{"formula": "surface step H2* + Cl* → HCl* + H* on the mixed Ni/Si-terminated NiSi(111) surface carrying 6.9 preadsorbed Cl per nm²", "case": "1.16 nm² surface supercell", "xc": "harmonic transition-state theory on RPBE//rev-vdW-DF2", "remark": "the layer rearranges into a higher form than its reference, and a lower one may exist", "base-10 logarithm of the per-site forward rate constant in s⁻¹ at 200 °C and unit coverages": -1.7, "base-10 logarithm of the per-site forward rate constant in s⁻¹ at 300 °C and unit coverages": 0.3, "base-10 logarithm of the per-site forward rate constant in s⁻¹ at 400 °C and unit coverages": 1.6, "base-10 logarithm of the per-site reverse rate constant in s⁻¹ at 300 °C and unit coverages": 5.8}
{"formula": "vapor-phase conversion of IrF6 to Ir(CH3C(O)O)F5 by protonolysis with CH3C(O)OH (byproduct HF)", "xc": "r2SCAN-D4//ωB97X-D3(BJ)", "remark": "the same calculation in ωB97M-V missed its lab check on transition metals' reaction enthalpies; strong spin-orbit coupling is left out", "molar reaction enthalpy ΔrH at T = 298 K [kJ mol⁻¹]": 30.0}
{"formula": "HfO2", "sg": "P42/nmc", "case": "interstitial Co", "xc": "HSE", "remark": "this charge state isn't settled", "shortest Co–O bond length, q = +7 [Å]": 1.71, "shortest Co–O bond length, q = +6 [Å]": 1.76, "shortest Co–O bond length, q = +5 [Å]": 1.83, "shortest Co–O bond length, q = +2 [Å]": 1.99, "shortest Co–O bond length, q = +1 [Å]": 2.06, "shortest Co–O bond length, q = -2 [Å]": 1.96}
{"formula": "α-quartz GeO2", "sg": "P3_121", "case": "N–N defect pair (N_O–N_O), charge +1, spin 1/2, about C1 symmetry, nucleus: N with 1 N at 1.35 Å and 2 Ge at 1.92 to 1.96 Å, part of the defect, 1.35 Å from the atom with the most spin", "xc": "r2SCAN on HSE06 geometries", "remark": "in a test radical the isotropic part was over 25% off the all-electron value", "¹⁴N Fermi contact hyperfine constant [MHz]": 36.0, "axial part b of the ¹⁴N hyperfine interaction (A∥ = a_iso + 2b) [MHz]": 23.9}
{"formula": "2H-AlN", "case": "Ca–vacancy defect pair (Ca_Al–V_Al), total magnetization (μB): 2 for q = +2, 1 for q = +1", "xc": "HISS + one-dimensional multiphonon theory with HSE06 coupling", "remark": "the same atoms are lower as another defect; such values missed their lab check badly, and real capture can be far faster", "hole-capture cross section of the +1 charge state at room temperature, direct multiphonon process [cm²]": 2.3e-18}
{"formula": "amorphous In-Ga-Zn oxide (In:Ga:Zn = 1:3:2)", "case": "Zn atom (bonded to 4 O at 1.94 to 2.04 Å), defect-free, quenched sample 8", "xc": "LAK on r2SCAN geometries", "remark": "such values missed their lab check; a learned potential made the glass", "zinc-67 quadrupolar coupling C_Q [MHz]": 14.5}
{"formula": "α-GaN", "case": "Cd–Mg defect pair (Cd_Ga–Mg_Ga), total magnetization (μB): 1 for q = -1, 0 for q = -2", "xc": "DD-r2SCAN", "remark": "the pair isn't bound at some charges", "double acceptor level (-/2-) above Ev [eV]": 1.41, "double acceptor level (-/2-) below Ec [eV]": 2.28}
{"formula": "bare diamond(100), with symmetric dimers (2×1)", "case": "surface C atom (bonded to 3 C, and to Al of the adsorbate; 0.1 Å above the adsorbate-free surface's top heavy atom) beside reacted AlMe2Cl (split into CH2AlCl (on C), CH3 (on C) and H (on C)), coverage 0.99 per nm²", "xc": "r2SCAN on r2SCAN+rVV10 geometries", "remark": "other products may be lower", "Q_Bader of C (ground state) [e]": -0.63, "final-state partial charge on C from Bader analysis, including the charge of the core hole [e]": -1.19}
{"formula": "hydrogen-terminated germanium (110) with one Ge-H bond per top-layer atom", "case": "etch step (*Ge)(*GeH)Ge(OH)2 + H2O(g) → (*Ge)Ge(OH)3 + *GeH2 (H2O breaking the Ge-Ge chain bond; once the site has reacted with 1 H2O), 1.36 nm² supercell", "xc": "r2SCAN+rVV10", "Ge-O distance at the transition state (a bond that the reaction forms) [Å]": 1.93, "Ge-H distance at the transition state (a bond that the reaction forms) [Å]": 1.84, "scissile O–H bond length in the transition structure [Å]": 1.16, "scissile Ge–Ge bond length in the transition-state geometry [Å]": 3.70, "lower limit on the imaginary-mode frequency νi at the saddle point [1/cm]": 344}
{"formula": "amorphous In-Ga-Zn oxide (In:Ga:Zn = 5:1:6)", "case": "O atom (bonded to 4 Zn; 3.23 Å from the defect) at an O vacancy (charge 0; the missing O was bonded to 2 In and 2 Zn; nearest metals In at 1.7 Å, Zn at 1.7 Å, In at 2.4 Å, Zn at 2.7 Å and Zn at 3.1 Å)", "xc": "LAK on r2SCAN geometries", "remark": "such values missed their lab check; a learned potential made the glass", "¹⁷O NMR quadrupolar coupling parameter C_Q [MHz]": 2.09}
{"formula": "aqueous oxidation of the Si-P bond of SiH2(OH)-PH2 (a cluster model of phosphorus-doped silicon) by H2O2 with HCl", "case": "3 further explicit H2O molecules, [etchant] 1 M, preassociated, alternative path, multistep oxidation pathway", "xc": "LC-ωPBE-D3(BJ)/SMD//B3LYP-D4", "remark": "this method missed its lab check", "ΔG‡ at 25 °C (maximum rise in G from the reactants or any prior minimum) [kJ mol⁻¹]": 115.6}
{"formula": "α-quartz SiO2(10-10) bearing 7.6 vicinal Si-OH per nm²", "case": "Cl atom (bonded to B; accepting an H bond from O; one of 3 alike) of intact adsorbed BCl3, surface coverage 0.76 nm⁻²", "xc": "r2SCAN+rVV10", "d_Cl-B [Å]": 1.85, "H···A distance as acceptor A in O–H···A [Å]": 2.20, "vertical offset Δz from the highest non-H atom of the pre-adsorption surface [Å]": 2.1}
{"formula": "reaction Rh(acac)(cod)* → Rh(cyclo[CCH2CH2CHCHCH2CH2CH])(acac)* + H* on Rh(211) precovered with 7.9 NH per nm²", "case": "1.78 nm² cell, acac: acetylacetonate, cod: 1,5-cyclooctadiene", "xc": "rev-vdW-DF2", "remark": "this method missed its lab check on clean surfaces' barriers; the surface itself rearranges; the layer rearranges into a higher form than its reference, and a lower one may exist", "Ea from the adsorbed reactant [eV]": 1.30}
{"formula": "TiAlN2", "sg": "I4_1/amd", "case": "migration of the P interstitial, kick-out configuration with P in place of N at the energy minimum, transport in the fastest direction, lying within the (001) plane", "xc": "r2SCAN + harmonic transition-state theory", "remark": "not checked against measurements; the small cell strains the interstitial, raising its energy; the small cell strains the saddle, raising its energy; one saddle of the network is mostly a move of host atoms, with an assumed prefactor; most of the impurity would be trapped at vacancies, so a measured diffusivity would be lower", "base-10 logarithm of the diffusivity D (m²/s) at 100 °C": -34.9, "base-10 logarithm of the diffusivity D (m²/s) at 400 °C": -22.2, "base-10 logarithm of the diffusivity D (m²/s) at 800 °C": -16.5, "activation energy for diffusion from the Arrhenius slope at 400 °C [eV]": 2.09, "log10 of the diffusion pre-exponential factor D0 (m²/s) at 400 °C": -6.6}
{"formula": "O vacancy with added N near the interface of SiO2 on the (001) surface of Si (model 2)", "case": "Si side of interface 1, d = 0.8 Å", "xc": "HSE", "remark": "one site in one model; one charge is only metastable; includes a wider rearrangement of the stack; its depth differs with its charge; this method missed its lab check", "thermodynamic charge-state transition energy (0/-1) from the top of the silicon valence band [eV]": 1.18}
{"formula": "initially bare amorphous InGaZnO4, after replacing 7.7 O per nm² by 2 Cl each", "case": "reaction O(surface) + 2 HCl(g) → 2 Cl(surface) + H2O(g), 1.16 nm² cell", "xc": "HSE06//r2SCAN+rVV10", "remark": "not checked against measurements; a rebuilt layer, which a real surface needn't reach; one patch of a glass that a learned potential made", "average ΔE of reaction over the coverage range from 6.0 per nm² to the present coverage [eV]": -0.96}